Calculated properties

| crystal | symmetry | system | theory | remark | core-level Hf 4f binding-energy shift (relative to the perfect crystal) [eV] |
|---|---|---|---|---|---|
| monoclinic HfO2 | P2_1/c, No. 14 | complex of silicon substituting for hafnium and sulfur substituting for oxygen, charge 0, on the O site with 4 Hf at 2.14 to 2.25 Å, atom: Hf with 6 O at 2.02 to 2.24 Å and 1 S at 2.50 Å, 2.5 Å from the defect | PBEsol ΔSCF on r2SCAN geometries | such values missed their lab check, which had only other elements; the frozen core may make Hf's shifts 10 to 20% too large | -0.39 |